{"formula": "free pair of neutral phosphorus and gallium atoms", "case": "lowest state identified, spin-unrestricted SCF", "xc": "scalar-relativistic CCSD(T)", "remark": "unlike r2SCAN's", "net number of unpaired electrons at 1.8 Å": 0.00}
{"formula": "Ti₂AlC MAX phase", "sg": "P6₃/mmc", "xc": "LAK", "remark": "not checked against measurements", "SF, summed over both spins [Å⁻²]": 18.7, "⟨vF⟩ [×10⁵ m/s]": 5.55, "DOS at EF [states/(eV atom)]": 0.296}
{"formula": "a-In-Ga-O (cation ratio In:Ga = 1:2)", "case": "O atom (bonded to 4 Ga; 3.54 Å from the defect) at interstitial H (charge -1; as a hydroxyl; nearest metals Ga at 2.4 Å, In at 2.5 Å, In at 2.8 Å, Ga at 2.9 Å and Ga at 3.0 Å)", "xc": "DFT (r2SCAN)", "remark": "not checked against measurements; a learned potential made the glass; it may ionize in a larger cell; metals trap two of the electrons, and in HSE06 such forms are almost never as stable as charge +1; without the cell's charged background, about 0.2 eV higher per unit of positive charge; with the core hole its sign may differ", "O 1s BE shift (initial state only) vs. mean O BE of the defect-free film [eV]": 0.02, "initial-state chemical shift of the O 1s XPS binding energy from the same atom's defect-free value [eV]": 0.07}
{"formula": "freestanding (001)-oriented HfO₂ thin film 6 cation layers thick, cut from the ferroelectric orthorhombic Pca2_1 phase", "case": "polar axis along c, 1×2 cell of 52 Å² with 2 Nd on Hf sites in the middle layers, 1 O vacancy, and 2 each of OH⁻ added on the positive face and H⁺ on the negative face", "xc": "one-shot HSE06 on r²SCAN+rVV10 orbitals and geometries", "remark": "not checked against measurements; the doped film is only metastable", "solution energy (taking up hexagonal Nd2O3 and giving off monoclinic HfO2) [eV per Nd]": -0.120}
{"formula": "wurtzite ZnO", "sg": "P6₃mc", "case": "cobalt atom occupying a zinc lattice site, charge +1, spin 2, about Cs symmetry, nucleus: Co with 4 O at 1.86 to 1.89 Å, part of the defect and with the most spin", "xc": "PBEsol on HSE06 geometries", "remark": "transition-metal guests' couplings missed their lab check; not a gapped ground state in this method; the orbital term is left out, and may be large", "A_iso(⁵⁹Co) [MHz]": -113, "⁵⁹Co dipolar hyperfine term A_dip (A∥ = A_iso + 2A_dip) [MHz]": 9.52}
{"formula": "aqueous [PO2(OH)2]⁻", "case": "tetrahedral, singlet", "xc": "B3LYP-D4/C-PCM with no outer waters", "phosphorus–oxo bond distance [angstrom]": 1.494, "d(P–OH) [angstrom]": 1.624}
{"formula": "α-AlF3(01-12) at its fivefold site", "case": "reaction Al* + F* + Al(CH3)3(g) → Al(CH3)* + AlF(CH3)2(g) at a top Al atom (originally bonded to 5 F), 1.92 nm² cell", "xc": "HSE06-D3(BJ)//r²SCAN+rVV10", "remark": "not checked against measurements; a state may be metastable", "reaction energy of ligand uptake [eV]": 0.72}
{"formula": "gas-phase ion-pair formation e⁻ + InMe(hfac) → InMe⁺ + hfac⁻ + e⁻", "case": "hfac: hexafluoroacetylacetonato", "xc": "ωB97M-V//ωB97X-D3(BJ)", "remark": "not checked against measurements", "thermodynamic threshold energy at 0 K [eV]": 6.11}
{"formula": "Xe/graphene (single atom, free-standing sheet, C₆-ring vacancy with its 6 edge atoms replaced by N)", "xc": "HSE06-D3(BJ) on r²SCAN+rVV10 geometries", "remark": "r2SCAN+rVV10 missed its lab check on the few such cases measured; partly strain, at r2SCAN+rVV10's lattice constant", "ΔE (free gas → permeation TS) [eV]": 1.97, "activation barrier Ea for the physisorbed species to penetrate the sheet [eV]": 2.25}
{"formula": "amorphous HfO₂ with 6.7 OH/nm²", "case": "reaction O-H* + HfCp2Me2 → O-Hf(C5H5)Me2* + CpH (HfCp2Me2 = bis(cyclopentadienyl)dimethylhafnium) at a full inhibitor layer of bis(dimethylamino)dimethylsilane (bound by SiMe2(NMe2)2 + H* → SiC4H12N* + C2H7N; 1.7 per nm²), less one molecule per cell,, surface cell area 1.19 nm²", "xc": "HSE06-D3(BJ)//r²SCAN+rVV10", "remark": "not checked against measurements; includes a rearrangement of the surface; one patch of a glass that a learned potential made", "reaction energy from the separated reactants to the adsorbed products [eV]": -1.18}
{"formula": "layered hexagonal (held flat) AlN with Zn on 25% of the cation sites and Ti on 25% of the cation sites", "case": "stress-free, one quasi-random Al24Zn12Ti12N48 cell", "xc": "r²SCAN+rVV10", "mean net Bader charge of Al [e]": 2.52, "mean net Bader charge of Zn [e]": 1.16, "mean net Bader charge of Ti [e]": 2.05, "mean net Bader charge of N [e]": -2.06}
{"formula": "Co(0001) (clean surface)", "case": "surface Co atom (bonded to 9 Co, and to O of the adsorbate; 0.2 Å above the adsorbate-free surface's top heavy atom) beside intact adsorbed EtOH, surface concentration Γ = 1.19 nm⁻²", "xc": "r²SCAN ΔSCF on r²SCAN+rVV10 geometries", "remark": "about the mean of a spin-split line", "ΔEB(Co 2p3/2) relative to the substrate line [eV]": -0.10, "Co 2p3/2 initial-state shift vs. the substrate line [eV]": -0.16, "final-state (screening) contribution to the Co 2p3/2 binding energy shift from the substrate line [eV]": 0.06}